Simulation summary

At the r2SCAN level, BaRhAl9 (space group P63/mmc) shows an electrons per atom (filled shells, Ba 5p) of 5.9, a band centre from the Fermi level (filled shells, Ba 5p) of -13.77 eV, an electrons per atom (filled shells, Rh 4d) of 8.5, a band centre from the Fermi level (filled shells, Rh 4d) of -3.75 eV, an electrons per atom (filled shells, Al 3p) of 2.2 and a band centre from the Fermi level (filled shells, Al 3p) of -3.65 eV. At the r2SCAN+U level, the barium lanthanum tungsten oxide Ba2LaWO6 (space group P21/c, no. 14) shows an electrons per atom (filled shells, W 5d) of 3.2, a band centre from the valence band top (filled shells, W 5d) of -5.17 eV, an electrons per atom (filled shells, O 2p) of 5.0 and a band centre from the valence band top (filled shells, O 2p) of -3.96 eV. According to r2SCAN, NbPd2Au (space group Pm) has an electrons per atom (filled shells, Nb 4d) of 4.1, a band centre from the Fermi level (filled shells, Nb 4d) of -2.92 eV, an electrons per atom (filled shells, Pd 4d) of 9.2, a band centre from the Fermi level (filled shells, Pd 4d) of -3.43 eV, an electrons per atom (filled shells, Au 5d) of 9.5 and a band centre from the Fermi level (filled shells, Au 5d) of -5.41 eV. According to r2SCAN, the scandium gallium sulfide Sc6GaS4 (space group Cmcm, no. 63) has an electrons per atom (filled shells, Sc 3d) of 1.9, a band centre from the Fermi level (filled shells, Sc 3d) of -2.76 eV, an electrons per atom (filled shells, Ga 4s) of 1.3, a band centre from the Fermi level (filled shells, Ga 4s) of -6.34 eV, an electrons per atom (filled shells, Ga 4p) of 2.8 and a band centre from the Fermi level (filled shells, Ga 4p) of -1.75 eV. At the r2SCAN+rVV10 level, the cesium thallium mercury chloride CsTlHg2Cl6 (space group C2/c, no. 15) shows an electrons per atom (filled shells, Cs 5p) of 6.0, a band centre from the valence band top (filled shells, Cs 5p) of -6.58 eV, an electrons per atom (filled shells, Tl 6s) of 1.9, a band centre from the valence band top (filled shells, Tl 6s) of -3.12 eV, an electrons per atom (filled shells, Tl 6p) of 0.8 and an electrons per atom (filled shells, Hg 5d) of 9.9. At the r2SCAN level, Cs4KHg3F12 (space group Im-3m) shows an electrons per atom (filled shells, F 2p) of 5.7 and a band centre from the Fermi level (filled shells, F 2p) of -2.56 eV. At the r2SCAN+rVV10 level, the sodium barium arsenide Na3BaAs2 (space group Immm, no. 71) shows an electrons per atom (filled shells, Ba 5p) of 6.0, a band centre from the valence band top (filled shells, Ba 5p) of -13.46 eV, an electrons per atom (filled shells, As 4s) of 1.8, a band centre from the valence band top (filled shells, As 4s) of -9.31 eV, an electrons per atom (filled shells, As 4p) of 4.6 and a band centre from the valence band top (filled shells, As 4p) of -1.29 eV. According to r2SCAN+rVV10, TlLaOSe (space group C2/m, no. 12) has an electrons per atom (filled shells, La 4f) of 0.2, a band centre from the valence band top (filled shells, La 4f) of -2.32 eV, an electrons per atom (filled shells, O 2p) of 4.6, a band centre from the valence band top (filled shells, O 2p) of -2.99 eV, an electrons per atom (filled shells, Se 4p) of 4.6 and a band centre from the valence band top (filled shells, Se 4p) of -1.41 eV. At the r2SCAN level, intermetallic La2In2Sn (space group Cmcm, no. 63) shows an electrons per atom (filled shells, La 5d) of 2.1, a band centre from the Fermi level (filled shells, La 5d) of -1.58 eV, an electrons per atom (filled shells, La 4f) of 0.1, a band centre from the Fermi level (filled shells, La 4f) of -1.30 eV, an electrons per atom (filled shells, In 5s) of 1.0 and a band centre from the Fermi level (filled shells, In 5s) of -6.09 eV. According to r2SCAN, the hafnium vanadium zinc carbide Hf2V4Zn3C3 (space group C2/c, no. 15) has an electrons per atom (filled shells, Hf 5d) of 3.2, a band centre from the Fermi level (filled shells, Hf 5d) of -2.81 eV, an electrons per atom (filled shells, V 3d) of 3.9, a band centre from the Fermi level (filled shells, V 3d) of -2.39 eV, an electrons per atom (filled shells, Zn 3d) of 9.9 and a band centre from the Fermi level (filled shells, Zn 3d) of -7.18 eV. According to r2SCAN, the barium bismuth fluoride BaBiF6 (space group R-3m, no. 166) has an electrons per atom (filled shells, F 2p) of 5.6 and a band centre from the valence band top (filled shells, F 2p) of -3.45 eV. According to r2SCAN+rVV10, RbAuSe2S (space group C2/c) has an electrons per atom (filled shells, S 3p) of 4.3 and a band centre from the valence band top (filled shells, S 3p) of -3.16 eV. At the r2SCAN level, AgTeO3 (space group P21/m, no. 11) shows an electrons per atom (filled shells, Ag 4d) of 9.9, a band centre from the valence band top (filled shells, Ag 4d) of -1.78 eV, an electrons per atom (filled shells, Te 5s) of 1.1, a band centre from the valence band top (filled shells, Te 5s) of -9.57 eV, an electrons per atom (filled shells, Te 5p) of 1.6 and a band centre from the valence band top (filled shells, Te 5p) of -5.79 eV. At the r2SCAN level, the silver vanadium oxide AgVO3 (space group P21/m, no. 11) shows an electrons per atom (filled shells, Ag 4d) of 9.8, a band centre from the valence band top (filled shells, Ag 4d) of -1.48 eV, an electrons per atom (filled shells, V 3d) of 2.9, a band centre from the valence band top (filled shells, V 3d) of -4.07 eV, an electrons per atom (filled shells, O 2p) of 4.8 and a band centre from the valence band top (filled shells, O 2p) of -3.48 eV. At the r2SCAN+U level, the barium iron hafnium oxide Ba3Fe2HfO8 (space group P-3m1, no. 164) shows an electrons per atom (filled shells, Ba 5p) of 5.9, a band centre from the valence band top (filled shells, Ba 5p) of -11.04 eV, an electrons per atom (filled shells, Fe 3d) of 5.8, a band centre from the valence band top (filled shells, Fe 3d) of -4.77 eV, an electrons per atom (filled shells, Hf 5d) of 1.8 and a band centre from the valence band top (filled shells, Hf 5d) of -3.33 eV. According to r2SCAN, TmAlB4 (space group Pbam) has an electrons per atom (filled shells, Tm 5d) of 2.1, a band centre from the Fermi level (filled shells, Tm 5d) of -4.56 eV, an electrons per atom (filled shells, Al 3p) of 1.5, a band centre from the Fermi level (filled shells, Al 3p) of -7.04 eV, an electrons per atom (filled shells, B 2p) of 2.6 and a band centre from the Fermi level (filled shells, B 2p) of -5.01 eV. At the r2SCAN+rVV10 level, CsNaAg2Po2 (space group P-3m1) shows an electrons per atom (filled shells, Cs 5p) of 6.0, a band centre from the valence band top (filled shells, Cs 5p) of -9.19 eV, an electrons per atom (filled shells, Ag 4d) of 9.9, a band centre from the valence band top (filled shells, Ag 4d) of -4.24 eV, an electrons per atom (filled shells, Po 6p) of 5.0 and a band centre from the valence band top (filled shells, Po 6p) of -2.17 eV. According to r2SCAN+rVV10, CH4FMgNa3O7P2 (space group P21/m, no. 11) has an electrons per atom (filled shells, H 1s) of 0.5, a band centre from the valence band top (filled shells, H 1s) of -5.24 eV, an electrons per atom (filled shells, C 2p) of 3.6, a band centre from the valence band top (filled shells, C 2p) of -3.79 eV, an electrons per atom (filled shells, P 3p) of 1.2 and a band centre from the valence band top (filled shells, P 3p) of -4.49 eV. At the r2SCAN level, ScAu2Sb (space group P4/mmm) shows an electrons per atom (filled shells, Sb 5p) of 3.7 and a band centre from the Fermi level (filled shells, Sb 5p) of -3.72 eV. According to r2SCAN, the hafnium nickel silicide Hf4NiSi (space group I422, no. 97) has an electrons per atom (filled shells, Hf 5d) of 3.1, a band centre from the Fermi level (filled shells, Hf 5d) of -1.75 eV, an electrons per atom (filled shells, Ni 3d) of 8.8, a band centre from the Fermi level (filled shells, Ni 3d) of -2.36 eV, an electrons per atom (filled shells, Si 3p) of 3.1 and a band centre from the Fermi level (filled shells, Si 3p) of -3.23 eV. According to r2SCAN, SrPdGe2Si (space group I4mm, no. 107) has an electrons per atom (filled shells, Si 3p) of 2.9 and a band centre from the Fermi level (filled shells, Si 3p) of -3.43 eV. According to r2SCAN+rVV10, C24H18CuN2O8 (space group P-1, no. 2) has an electrons per atom (filled shells, C 2p) of 2.6, a band centre from the valence band top (filled shells, C 2p) of -5.66 eV, an electrons per atom (filled shells, O 2p) of 4.7 and a band centre from the valence band top (filled shells, O 2p) of -4.72 eV. At the r2SCAN+rVV10 level, the strontium manganese arsenide Sr2MnAs2 (space group Ibam, no. 72) shows an electrons per atom (filled shells, Mn 3d) of 5.5, a band centre from the valence band top (filled shells, Mn 3d) of -2.70 eV, an electrons per atom (filled shells, As 4s) of 1.8, a band centre from the valence band top (filled shells, As 4s) of -9.88 eV, an electrons per atom (filled shells, As 4p) of 4.8 and a band centre from the valence band top (filled shells, As 4p) of -1.71 eV. At the r2SCAN level, intermetallic Nb2Pd9Zn (space group P4/mmm, no. 123) shows an electrons per atom (filled shells, Nb 4d) of 4.0, a band centre from the Fermi level (filled shells, Nb 4d) of -3.72 eV, an electrons per atom (filled shells, Pd 4d) of 9.3, a band centre from the Fermi level (filled shells, Pd 4d) of -3.68 eV, an electrons per atom (filled shells, Zn 3d) of 10 and a band centre from the Fermi level (filled shells, Zn 3d) of -7.41 eV. According to r2SCAN+rVV10, C13H15NO5S (space group P-1, no. 2) has an electrons per atom (filled shells, N 2p) of 3.4, a band centre from the valence band top (filled shells, N 2p) of -4.58 eV, an electrons per atom (filled shells, S 3p) of 1.5 and a band centre from the valence band top (filled shells, S 3p) of -7.39 eV. According to r2SCAN, Ca6PN2Br3 (space group C2/m, no. 12) has an electrons per atom (filled shells, P 3p) of 5.0, a band centre from the valence band top (filled shells, P 3p) of -0.55 eV, an electrons per atom (filled shells, N 2p) of 4.9, a band centre from the valence band top (filled shells, N 2p) of -0.67 eV, an electrons per atom (filled shells, Br 4p) of 5.7 and a band centre from the valence band top (filled shells, Br 4p) of -4.12 eV. At the r2SCAN+rVV10 level, C13H15CdI2N5 (space group P-1, no. 2) shows an electrons per atom (filled shells, H 1s) of 0.7, a band centre from the valence band top (filled shells, H 1s) of -5.57 eV, an electrons per atom (filled shells, I 5p) of 5.6 and a band centre from the valence band top (filled shells, I 5p) of -0.65 eV. According to r2SCAN, intermetallic FeNi2 (space group Cm, no. 8) has an electrons per atom (filled shells, Fe 3d) of 6.7, a band centre from the Fermi level (filled shells, Fe 3d) of -3.13 eV, an electrons per atom (filled shells, Ni 3d) of 8.8 and a band centre from the Fermi level (filled shells, Ni 3d) of -2.36 eV. At the r2SCAN level, Ba3Y2O5Br2 (space group I4/mmm) shows an electrons per atom (filled shells, Ba 5p) of 5.9, a band centre from the valence band top (filled shells, Ba 5p) of -11.20 eV, an electrons per atom (filled shells, Y 4d) of 1.4, a band centre from the valence band top (filled shells, Y 4d) of -1.78 eV, an electrons per atom (filled shells, O 2p) of 5.1 and a band centre from the valence band top (filled shells, O 2p) of -1.15 eV. According to r2SCAN+rVV10, C19H20O4 (space group P1) has an electrons per atom (filled shells, C 2p) of 2.8, a band centre from the valence band top (filled shells, C 2p) of -4.54 eV, an electrons per atom (filled shells, H 1s) of 0.7, a band centre from the valence band top (filled shells, H 1s) of -4.94 eV, an electrons per atom (filled shells, O 2p) of 4.5 and a band centre from the valence band top (filled shells, O 2p) of -4.02 eV. According to r2SCAN+U, CrTi3Sb2(PO4)6 (space group P1, no. 1) has an electrons per atom (filled shells, Cr 3d) of 4.0, a band centre from the valence band top (filled shells, Cr 3d) of -4.48 eV, an electrons per atom (filled shells, Ti 3d) of 1.9, a band centre from the valence band top (filled shells, Ti 3d) of -5.62 eV, an electrons per atom (filled shells, Sb 5s) of 1.8 and a band centre from the valence band top (filled shells, Sb 5s) of -8.41 eV. At the r2SCAN level, the samarium nickel germanide SmNiGe (space group Pnma, no. 62) shows an electrons per atom (filled shells, Ge 4p) of 3.1 and a band centre from the Fermi level (filled shells, Ge 4p) of -2.58 eV.